Ag2CuSn (Pm), (0 1 0)-oriented surface, film thickness 16.0 Å | r2SCAN | workfunction 4.5 eV
Ti2CN (R-3m), (10-10)-oriented surface, film thickness 4.3 Å | PBE | workfunction 3.9 eV
fluorite-type cobalt disilicide (Fm-3m), (1 1 0)-oriented surface, film thickness 3.8 Å | r2SCAN | workfunction 4.8 eV [experiment: CoSi2 (Fm-3m): work function = 4.4 eV]
triniobium octachloride (P-3m1), 2D form, 2-layer stack | LDA | workfunction 4.9 eV
Hf4TiC5 (C2/m), (1 0 0)-oriented surface, film thickness 18.6 Å | PBEsol | workfunction 3.8 eV
ruthenium disulphide (Pnnm), (0 0 1)-oriented surface, film thickness 3.6 Å | PBE | workfunction 5.3 eV
Cu2Al3 (P-3m1), (10-10)-oriented surface, film thickness 14.4 Å | PBE | workfunction 4.6 eV
titanium(IV) sulfide, neutral sulfur vacancy (VS) in a sheet, supercell size: 48 atoms | r2SCAN | workfunction 5.6 eV
TiVGe2 (Imm2), (1 0 0)-oriented surface, film thickness 8.0 Å | PBE | workfunction 3.9 eV
cobalt (Fm-3m), (1 1 1)-oriented surface, film thickness 10.0 Å | PBE | workfunction 3.9 eV [experiment: Co (fcc, Fm-3m): work function = 5 eV]
orthorhombic palladium monogermanide, (0 1 0)-oriented surface, film thickness 3.6 Å | PBEsol | workfunction 4.8 eV
SrCa5 (C2/m), (1 0 0)-oriented surface, film thickness 6.5 Å | r2SCAN | workfunction 2.9 eV
AlB3P2As2 (R3m), (11-20)-oriented surface, film thickness 5.1 Å | LDA | workfunction 5.6 eV
Ge2Al2S5 (P-3m1), 2D form, 2-layer stack | vdW-DF-C09 (remark: doubtful) | workfunction 5.4 eV
iron monoaluminide, (110)-oriented film, thickness ≈ 8 Å, Sn substituted for the outermost Al | LDA | workfunction 4.4 eV
WMo2S2Se4, neutral Mo vacancy (next to 6 Se) in a sheet, 27-atom cell | PBE | workfunction 5.1 eV